{"compound": "a-Si₀.₄₂₉C₀.₂₃₈N₀.₃₃₃:H (16 at.% H, density 2.019 g/cm³)", "method": "r2SCAN+rVV10", "remark": "a learned potential made the glass", "harmonic vibrational heat capacity per unit mass at 100 K [J/(g K)]": 0.195, "harmonic vibrational heat capacity per unit mass at 150 K [J/(g K)]": 0.362, "harmonic vibrational heat capacity per unit mass at 200 K [J/(g K)]": 0.522, "harmonic vibrational heat capacity per unit mass at 250 K [J/(g K)]": 0.664, "harmonic vibrational heat capacity per unit mass at 300 K [J/(g K)]": 0.786, "harmonic vibrational heat capacity per unit mass at 400 K [J/(g K)]": 0.971}
{"compound": "a-Te-Se-Sb (30 at.% Se and 11 at.% Sb, balance Te)", "method": "r2SCAN+rVV10", "remark": "a learned potential made the glass", "harmonic vibrational heat capacity per unit mass at 100 K [J/(g K)]": 0.183, "harmonic vibrational heat capacity per unit mass at 150 K [J/(g K)]": 0.202, "harmonic vibrational heat capacity per unit mass at 200 K [J/(g K)]": 0.210, "harmonic vibrational heat capacity per unit mass at 250 K [J/(g K)]": 0.214, "harmonic vibrational heat capacity per unit mass at 300 K [J/(g K)]": 0.216, "harmonic vibrational heat capacity per unit mass at 400 K [J/(g K)]": 0.219}